Computed values

periclase (magnesia), Mg-site B next to Mg-site Ti, charge +1, spin 1, about C1 symmetry, nucleus: O with 5 Mg at 2.05 to 2.13 Å and 1 Ti at 2.20 Å, 2.2 Å from the atom with the most spin / HSE06 / isotropic ¹⁷O HFCC 1.05 MHz / ¹⁷O anisotropic hfi parameter (A∥ − a)/2 1.38 MHz / eQV_zz/h at the ¹⁷O nucleus -0.43 MHz / η_EFG 0.53 / Voronoi spin population of the atom 0.045 electrons / p-orbital spin population in the atom's PAW sphere 0.011 electrons
HfO2 [Pca21], Ti on Hf's site next to Y on Hf's site, charge 0, spin 1/2, about C1 symmetry, nucleus: O with 1 Ti at 1.88 Å, 1 Hf at 2.22 Å and 1 Y at 2.55 Å, 2.25 Å from the atom with the most spin / PBEsol on HSE06 geometries (remark: a lower, rearranged state exists; the electron may be partly the host's own) / isotropic ¹⁷O HFCC -29.1 MHz / ¹⁷O anisotropic hfi parameter (A∥ − a)/2 -53.0 MHz / eQV_zz/h at the ¹⁷O nucleus -4.87 MHz / Voronoi spin population of the atom 0.350 electrons
monoclinic ZrO2 [P21/c], Co on Zr's site, charge -1, spin 2, about C1 symmetry, nucleus: O with 1 Co at 2.11 Å and 3 Zr at 2.15 to 2.27 Å, 2.11 Å from the atom with the most spin / HSE06 / isotropic ¹⁷O HFCC -10.9 MHz / ¹⁷O anisotropic hfi parameter (A∥ − a)/2 -3.85 MHz / eQV_zz/h at the ¹⁷O nucleus -1.56 MHz / η_EFG 0.29 / Voronoi spin population of the atom 0.101 electrons / atomic s spin population ρs (PAW sphere) 0.006 electrons
HfZrO4 [Pc], Al on Zr's site next to Ga on Hf's site, polar orthorhombic phase, Hf and Zr in alternate (001) planes, charge -1, spin 1/2, about C1 symmetry, nucleus: O with 1 Zr at 2.02 Å and 2 Hf at 2.02 to 2.11 Å, 2.82 Å from the atom with the most spin / r2SCAN on HSE06 geometries (remark: this charge is never the stable one; in a test radical the isotropic part was over 25% off the all-electron value) / isotropic ¹⁷O HFCC -3.75 MHz / ¹⁷O anisotropic hfi parameter (A∥ − a)/2 -3.38 MHz
cubic yttrium(III) oxide, Y-site Ca next to a H interstitial defect, charge -1, spin 1/2, on the Y site with 6 O at a mean 2.28 Å, about C1 symmetry, nucleus: O with 4 Y at 2.25 to 2.32 Å, 2.76 Å from the atom with the most spin / PBEsol on HSE06 geometries (remark: this charge is never the stable one) / isotropic ¹⁷O HFCC -5.25 MHz / ¹⁷O anisotropic hfi parameter (A∥ − a)/2 -4.59 MHz / eQV_zz/h at the ¹⁷O nucleus -0.75 MHz / Voronoi spin population of the atom 0.028 electrons
α-aluminium oxide, Al-site Hf next to the Al vacancy, charge +1, spin 3/2, about C1 symmetry, nucleus: O with 4 Al at 1.85 to 2.09 Å, 2.31 Å from the atom with the most spin / r2SCAN on HSE06 geometries (remark: the ground state is unsure; in a test radical the isotropic part was over 25% off the all-electron value) / isotropic ¹⁷O HFCC -12.3 MHz / ¹⁷O anisotropic hfi parameter (A∥ − a)/2 -8.31 MHz
β-Ga2O3 [C2/m], Si on Ga's site next to Zn on Ga's site, charge +1, spin 1/2, on the Ga site with 4 O at a mean 1.84 Å and the Ga site with 4 O at a mean 1.84 Å, about C1 symmetry, nucleus: O with 3 Ga at 1.87 to 2.01 Å, 2.4 Å from the atom with the most spin / HSE06 / isotropic ¹⁷O HFCC -51.1 MHz / ¹⁷O anisotropic hfi parameter (A∥ − a)/2 -37.4 MHz / eQV_zz/h at the ¹⁷O nucleus 1.52 MHz / η_EFG 0.01 / Voronoi spin population of the atom 0.220 electrons / atomic s spin population ρs (PAW sphere) 0.008 electrons
wurtzite ZnO [P63mc], Ag on Zn's site next to Li on Zn's site, charge -1, spin 1/2, about Cs symmetry, nucleus: O with 2 Zn at 1.92 Å, 1 Ag at 2.02 Å and 1 Li at 2.09 Å, 2.02 Å from the atom with the most spin / r2SCAN on HSE06 geometries (remark: in a test radical the isotropic part was over 25% off the all-electron value) / isotropic ¹⁷O HFCC -34.1 MHz / ¹⁷O anisotropic hfi parameter (A∥ − a)/2 -37.0 MHz
quartz (silicon dioxide) [P3_221], O-site S next to Si-site Zr, charge -1, spin 1/2, about C1 symmetry, nucleus: O with 2 Si at 1.61 to 1.62 Å, 3.49 Å from the atom with the most spin / DD-PBE0 on HSE06 geometries / isotropic ¹⁷O HFCC -9.65 MHz / ¹⁷O anisotropic hfi parameter (A∥ − a)/2 -0.85 MHz / eQV_zz/h at the ¹⁷O nucleus -5.59 MHz / Voronoi spin population of the atom 0.023 electrons
rutile TiO2 [P42/mnm], Ir on Ti's site, charge +2, spin 3/2, about D2h symmetry, nucleus: O with 1 Ir at 1.94 Å and 2 Ti at 2.01 to 2.02 Å, 1.94 Å from the atom with the most spin, mean of 2 alike / HSE06 / isotropic ¹⁷O HFCC -1.30 MHz / ¹⁷O anisotropic hfi parameter (A∥ − a)/2 -3.34 MHz / eQV_zz/h at the ¹⁷O nucleus -5.82 MHz / η_EFG 0.36 / Voronoi spin population of the atom 0.099 electrons / atomic s spin population ρs (PAW sphere) 0.001 electrons